gaseous Al(MeCp), name: (methylcyclopentadienyl)aluminium
functional: ωB97X-D3(BJ)
shortest centre–ligand Al–C bond distance: 2.317 Å
longest Al–C distance from the central atom to a ligand: 2.333 Å

bare W(110) surface, dicarbonyl(methylcyclopentadienyl)(nitrosyl)molybdenum adsorbed, lateral cell area: 1.13 nm²
functional: optB88-vdW//r²SCAN+rVV10
remark: not checked against measurements; the adsorbed molecule has a nearly broken bond
molecular ΔE_ads (negative for binding): -6.00 eV

gaseous IrCp(CO)⁺, cation of: carbonyl(cyclopentadienyl)iridium
functional: ωB97M-V//ωB97X-D3(BJ)
ground-state multiplicity: 2

elementary step CH2C(O)CHCC* + * → CCCHCO* + CH2* on Co(0001)
functional: RPBE//rev-vdW-DF2
Ea from the adsorbed reactant: 0.76 eV

gas-phase dissociative electron attachment e⁻ + Mo(EtCp)(CO)2 → Mo(CO)2 + EtCp⁻
functional: PBE0-D3(BJ)//ωB97X-D3(BJ)
remark: not checked against measurements; a ground state's spin is unsure
thermodynamic energy threshold E_thr at 0 K: 2.70 eV

a-InGaZnO4 (cooling rate 270 K/ps), O atom (neighbours Ga at 1.84 Å (which has 4 O), In at 2.07 Å (5 O), In at 2.17 Å (5 O)), non-defective cell, melt-quench realization 1
functional: DFT (r2SCAN)
remark: not checked against measurements; a learned potential made the glass
initial-state O 1s core-level binding energy shift relative to the O average in the defect-free film: -0.11 eV

NH2/NH-terminated amorphous Si3N4 (4.3 NH2/nm², 4.3 NH/nm²), tetrakis(dimethylamido)hafnium adsorbed, lateral cell area: 1.16 nm²
functional: rev-vdW-DF2//r²SCAN+rVV10
remark: not checked against measurements; one patch of a glass that a learned potential made; the adsorbed molecule has a nearly broken bond; the slab has a lower form
molecular ΔE_ads (negative for binding): -0.98 eV

Ca-doped polar orthorhombic ZrO2 (Pca2₁) with Ca on 3.12% of cation sites and charge-compensating vacancies on 1.56% of O sites, (111) film, biaxial strain ε = -2%, one quasi-random cation arrangement in a Zr31CaO63 cell
functional: r²SCAN+rVV10
volumetric mass density: 6.035 g/cm³
effective frequency of the polar phonons: 311 cm-1